Task: estimate the PBEsol result for orthorhombic Bi₃O₄Se₂Y (Amm2, orthorhombic) (biaxially strained by +1% in the (001) plane) (remark: without LO-TO splitting).
Answer: highest phonon wavenumber at q = 0 (without LO–TO splitting) 510 cm-1

Task: estimate the r2SCAN result for PdCoIn2 (Fm-3m) (remark: without LO-TO splitting).
Answer: highest phonon wavenumber at q = 0 (without LO–TO splitting) 162 cm-1

Task: estimate the PBEsol result for monoclinic GeHfN₄Sn₂ (Cm, monoclinic) (+2% axial strain in the [010] direction) (remark: without LO-TO splitting).
Answer: highest phonon wavenumber at q = 0 (without LO–TO splitting) 759 cm-1

Task: estimate the r2SCAN result for tetragonal MgP₂Pb (I4̄2d, tetragonal) (remark: without LO-TO splitting).
Answer: highest phonon wavenumber at q = 0 (without LO–TO splitting) 359 cm-1

Task: estimate the PET-OMAD-S (machine-learned potential) result for La2Ge2Se (R-3m) (at 8 GPa) (remark: without LO-TO splitting).
Answer: highest phonon wavenumber at q = 0 (without LO–TO splitting) 239 cm-1

Q: What does r2SCAN give for tetragonal CuOSSc (P4/nmm, tetragonal) (5 GPa) (remark: without LO-TO splitting)?
A: The highest phonon wavenumber at q = 0 (without LO–TO splitting) is 614 cm-1.

Q: What does r2SCAN give for cubic Ga₇Hg (Fm3̄m, cubic) (remark: without LO-TO splitting)?
A: The highest phonon wavenumber at q = 0 (without LO–TO splitting) is 147 cm-1.

Q: What does r2SCAN give for rhombohedral potassium lanthanum sulfide (R3̄m, rhombohedral) (remark: without LO-TO splitting)?
A: The highest phonon wavenumber at q = 0 (without LO–TO splitting) is 244 cm-1.

Q: What does PET-OMat-S+D3(BJ) (machine-learned potential) give for GaScInN3 (Imm2) (remark: without LO-TO splitting)?
A: The highest phonon wavenumber at q = 0 (without LO–TO splitting) is 570 cm-1.

Q: What does PBEsol give for tetragonal IrPt₁₀Rh (I4/mmm, tetragonal) (biaxially strained by +1.5% in the (001) plane) (remark: without LO-TO splitting)?
A: The highest phonon wavenumber at q = 0 (without LO–TO splitting) is 208 cm-1.

Q: What does PBEsol give for orthorhombic CdSeTe₃Zn₃ (Amm2, orthorhombic) (biaxially strained by +0.5% in the (010) plane) (remark: without LO-TO splitting)?
A: The highest phonon wavenumber at q = 0 (without LO–TO splitting) is 195 cm-1.

Q: What does HSE06 give for tetragonal AlMg₂Ti (P4/mmm, tetragonal) (remark: without LO-TO splitting)?
A: The highest phonon wavenumber at q = 0 (without LO–TO splitting) is 329 cm-1.